First-principles data

crystal; symmetry; system; method; remark; result; observed
bare Ru(0001); -; "band of the bend of CH bonded to two C, Pt and Ru (the highest in wavenumber of 8 such; one mode per cell) at the reacting site after the step Pt(MeCp)Me3 → C9H15Pt* + H* (Pt(MeCp)Me3 dissociates at a C-H bond of the ring's methyl), 1.0 nm² cell"; rev-vdW-DF2; "not checked against measurements; the product may have lower forms"; infrared intensity per cell for polarization perpendicular to the surface 1.2 km/mol; -
amorphous mixed oxide of indium, gallium and zinc in the atomic proportions 3:1:1; -; "O atom (bonded to 3 In and 1 Zn; 3.13 Å from the defect) at an O vacancy (charge 0; the missing O was bonded to 2 In and 1 Ga; nearest metals In at 1.4 Å, Ga at 1.8 Å, In at 2.9 Å, In at 3.3 Å and Zn at 3.5 Å)"; LAK on r2SCAN geometries; "such values missed their lab check; a learned potential made the glass; includes a lasting rearrangement of the glass"; ¹⁷O quadrupole coupling constant (C_Q) 2.23 MHz; -
amorphous SiO2 surface with 4.1 OH groups per nm²; -; band of the twist of CH2 bonded to C and O (one mode per cell) at the reacting site after the step O-H* + SiMe3(OEt) → O-SiMe2(OEt)* + CH4, A_cell = 1.5 nm²; r2SCAN+rVV10; "not checked against measurements; one small patch, and a learned potential made the glass; the product may have lower forms"; infrared intensity per cell for polarization perpendicular to the surface 2.4 km/mol; -
Pt; Fm-3m; S trapped at a vacancy, S next to 8 Pt; r2SCAN meta-GGA; run without spin, though r2SCAN would give the crystal moments; "lowest of the three local vibrational mode energies of S (host atoms fixed) 27 meV; S vibrational energy ħω (middle of three modes, frozen host lattice) 27 meV; vibrational quantum hν of S in a rigid host (stiffest of three modes) 35 meV"; -
adsorbed SiHCl3 on rutile TiO2(110) after fluorination to 5.2 terminal plus 5.2 bridging F per nm²; -; molecularly adsorbed at 0.87 per nm²; ωB97M-V//r2SCAN+rVV10; "not checked against measurements; depends on the slab's thickness; the surface is metastable, as it has a lower form; at best metastable, as a reacted form is lower in r2SCAN+rVV10"; adsorption energy, defined as E(adsorbate/surface) − E(surface) − E(free adsorbate) -0.39 eV; -
otherwise H-covered Si0.75Ge0.25(001)-2×1; -; band of the symmetric Si-H stretch of SiH3 bonded to Si (2 modes per cell) at the reacting site after the step Si2H6(g) → SiH3* + SiH3* (at the two atoms of one dimer (bare Si and bare Si)), 2.4 nm² cell; r2SCAN+rVV10; the product may have lower forms; "mean harmonic wavenumber weighted by IR intensity 2194 cm-1; anharmonic frequency (Morse estimate) 2117 cm-1; harmonic frequency with H replaced by D 1561 cm-1"; -
AlN (aluminum nitride); -; chromium in an interstitial position (Cr_i), 1 × 10^20 defects per cm^3, each with charge +3 and 3 unpaired electrons, no scattering by free carriers, mean over crystal directions; PBEsol (partly with r2SCAN force constants) + T-matrix and Boltzmann transport; "the same calculation in r2SCAN missed its lab check on dopants that give free carriers; the defect's scattering is probably a little low; leaves out scattering by the defect's spin or reorientation"; "relative decrease in lattice thermal conductivity κL at 300 K 60 %; Δ(1/κ) at 300 K 4.8 m K/kW"; -
Rh (rhodium); Fm-3m; (430) face, unreconstructed (110) vicinal; RPBE on rescaled PBEsol geometries; not checked against measurements; work function φ 4.39 eV; Rh (fcc, Fm-3m): work function 4.8 eV (photoelectric)